| Compound | Symmetry | Case | Functional | Remark | Result |
|---|---|---|---|---|---|
| KCuS | P-6m2, hexagonal | - | DFT (LDA) | without LO-TO splitting | top zone-centre optical mode 287 1/cm |
| Ca3Hf2O7 | I4/mmm, tetragonal | - | DFT (r2SCAN) | - | lowest optical phonon frequency at Γ (imaginary shown as negative) -143.6 1/cm |
| Ni5AuSn6 | R-3, rhombohedral | (0001) biaxial strain, ε = -2.25% | DFT (r2SCAN) | without LO-TO splitting | top zone-centre optical mode 243 1/cm |
| Cu2In3 | P-3m1, trigonal | - | r2SCAN-L | - | formation energy per atom 0.0 eV atom⁻¹ |
| BTe | P-3m1, trigonal | - | r2SCAN+D3(BJ) | - | average volume per atom 21 Å³ per atom |
| SnPbHf2O6 | R3m, rhombohedral | - | DFT (LDA) | - | average ε_∞ 5.744; zero-frequency electronic refractive index (directional average) 2.397; optical birefringence (extraordinary minus ordinary) -0.073 |
| Ta2RuAl | Immm, orthorhombic | - | MACE-MPA-0 (machine-learned potential) | - | lowest optical phonon frequency at Γ (imaginary shown as negative) 100.1 1/cm |
| ordered AlAs0.25P0.75 | Amm2, orthorhombic | - | DFT (PBEsol) | - | average volume per atom 21 Å³ per atom |